Computed values

r2SCAN gives a F interstitial defect in Ca$_2$PdIn$_8$ in No. 123 a binding energy (BE) of one additional F atom of 3.46 eV, a relaxation volume Ω$_{rel}$ of an interstitial fluorine atom of 16.8 Å^3 and a M$_{tot}$(host cell + one F atom) − M$_{tot}$(host cell) of 0.00 μB.

r2SCAN predicts that interstitial F in Co7NiSi16 in Fm-3m (remark: with the framework broken) has a binding energy (BE) of one additional F atom of -0.26 eV.

r2SCAN gives a F interstitial defect in hexagonal Ni$_3$N a binding energy (BE) of one additional F atom of 0.15 eV, a relaxation volume Ω$_{rel}$ of an interstitial fluorine atom of 13.1 Å^3 and a M$_{tot}$(host cell + one F atom) − M$_{tot}$(host cell) of 0.00 μB.

r2SCAN predicts that a F interstitial defect in TaV$_3$C in No. 62 has a binding energy (BE) of one additional F atom of 1.23 eV, a relaxation volume Ω$_{rel}$ of an interstitial fluorine atom of 8.7 Å^3 and a M$_{tot}$(host cell + one F atom) − M$_{tot}$(host cell) of 0.00 μB.

r2SCAN predicts that a F interstitial defect in Hf$_3$C$_2$O in No. 12 has a binding energy (BE) of one additional F atom of 2.87 eV, a relaxation volume Ω$_{rel}$ of an interstitial fluorine atom of 10.8 Å^3 and a M$_{tot}$(host cell + one F atom) − M$_{tot}$(host cell) of 0.00 μB.

r2SCAN predicts that a F interstitial defect in WMo$_3$ in No. 225 has a binding energy (BE) of one additional F atom of -1.66 eV, a relaxation volume Ω$_{rel}$ of an interstitial fluorine atom of 12.0 Å^3 and a M$_{tot}$(host cell + one F atom) − M$_{tot}$(host cell) of 0.00 μB.

r2SCAN predicts that a F interstitial defect in Ti$_6$GaC in No. 148 has a binding energy (BE) of one additional F atom of 3.68 eV, a relaxation volume Ω$_{rel}$ of an interstitial fluorine atom of 7.3 Å^3 and a M$_{tot}$(host cell + one F atom) − M$_{tot}$(host cell) of -1.29 μB.

LDA gives a F interstitial defect in Sc$_4$HfN$_5$ in No. 71 a binding energy (BE) of one additional F atom of 0.38 eV, a relaxation volume Ω$_{rel}$ of an interstitial fluorine atom of 11.4 Å^3 and a M$_{tot}$(host cell + one F atom) − M$_{tot}$(host cell) of 0.00 μB.

PBEsol gives a F interstitial defect in δ′-NbN in No. 194 a binding energy (BE) of one additional F atom of -1.65 eV, a relaxation volume Ω$_{rel}$ of an interstitial fluorine atom of 10.7 Å^3 and a M$_{tot}$(host cell + one F atom) − M$_{tot}$(host cell) of 0.00 μB.

r2SCAN gives interstitial F in V2C in Pbcn a binding energy (BE) of one additional F atom of 1.16 eV, a relaxation volume Ω$_{rel}$ of an interstitial fluorine atom of 5.6 Å^3 and a M$_{tot}$(host cell + one F atom) − M$_{tot}$(host cell) of 0.00 μB.

r2SCAN gives interstitial F in Hf5ZrN5 in C2/m (remark: with one N atom pushed out of its site, with the framework broken) a binding energy (BE) of one additional F atom of 2.40 eV.

PBEsol predicts that a F interstitial defect in CaNbB$_4$ in No. 191 has a binding energy (BE) of one additional F atom of 1.13 eV, a relaxation volume Ω$_{rel}$ of an interstitial fluorine atom of 10.1 Å^3 and a M$_{tot}$(host cell + one F atom) − M$_{tot}$(host cell) of 0.00 μB.

r2SCAN predicts that a F interstitial defect in Pd$_7$In in No. 139 has a binding energy (BE) of one additional F atom of -0.36 eV, a relaxation volume Ω$_{rel}$ of an interstitial fluorine atom of 17.5 Å^3 and a M$_{tot}$(host cell + one F atom) − M$_{tot}$(host cell) of 6.04 μB.

r2SCAN predicts that a F interstitial defect in Pd$_5$Si in No. 12 has a binding energy (BE) of one additional F atom of 0.74 eV, a relaxation volume Ω$_{rel}$ of an interstitial fluorine atom of 15.6 Å^3 and a M$_{tot}$(host cell + one F atom) − M$_{tot}$(host cell) of 0.00 μB.

r2SCAN gives a F interstitial defect in Pd$_5$Ge$_2$ in No. 15 (remark: with the framework broken) a binding energy (BE) of one additional F atom of 1.14 eV.

revTPSS predicts that a F interstitial defect in MoZn$_7$ in No. 225 (remark: with one Zn atom pushed out of its site) has a binding energy (BE) of one additional F atom of 1.14 eV and a relaxation volume Ω$_{rel}$ of an interstitial fluorine atom of 14.2 Å^3.

r2SCAN gives a F interstitial defect in MoRu$_7$ in No. 187 a binding energy (BE) of one additional F atom of -2.08 eV, a relaxation volume Ω$_{rel}$ of an interstitial fluorine atom of 13.1 Å^3 and a M$_{tot}$(host cell + one F atom) − M$_{tot}$(host cell) of 0.00 μB.

r2SCAN predicts that interstitial F in Hf3Zr2N4 in C2/m has a binding energy (BE) of one additional F atom of 3.07 eV, a relaxation volume Ω$_{rel}$ of an interstitial fluorine atom of 3.6 Å^3 and a M$_{tot}$(host cell + one F atom) − M$_{tot}$(host cell) of 0.00 μB.

MS2 gives interstitial F in WMo in Fd-3m (remark: sensitive to the k-mesh) a binding energy (BE) of one additional F atom of -2.56 eV.

r2SCAN predicts that a F interstitial defect in CrB-type ScSi has a binding energy (BE) of one additional F atom of 3.46 eV, a relaxation volume Ω$_{rel}$ of an interstitial fluorine atom of 7.6 Å^3 and a M$_{tot}$(host cell + one F atom) − M$_{tot}$(host cell) of 0.00 μB.

PBEsol predicts that interstitial F in InZr4N3 in P63/mmc has a binding energy (BE) of one additional F atom of 2.21 eV, a relaxation volume Ω$_{rel}$ of an interstitial fluorine atom of 7.6 Å^3 and a M$_{tot}$(host cell + one F atom) − M$_{tot}$(host cell) of 0.00 μB.

r2SCAN predicts that a F interstitial defect in Ta$_5$Al$_3$C in No. 193 has a binding energy (BE) of one additional F atom of 0.58 eV, a relaxation volume Ω$_{rel}$ of an interstitial fluorine atom of 10.1 Å^3 and a M$_{tot}$(host cell + one F atom) − M$_{tot}$(host cell) of 0.00 μB.

r2SCAN gives a F interstitial defect in Ti$_3$NiAl$_2$C in No. 227 a binding energy (BE) of one additional F atom of 3.49 eV, a relaxation volume Ω$_{rel}$ of an interstitial fluorine atom of 1.5 Å^3 and a M$_{tot}$(host cell + one F atom) − M$_{tot}$(host cell) of 0.00 μB.

r2SCAN gives interstitial F in FeB-type TiSi in Pnma a binding energy (BE) of one additional F atom of 0.62 eV, a relaxation volume Ω$_{rel}$ of an interstitial fluorine atom of 10.6 Å^3 and a M$_{tot}$(host cell + one F atom) − M$_{tot}$(host cell) of 0.00 μB.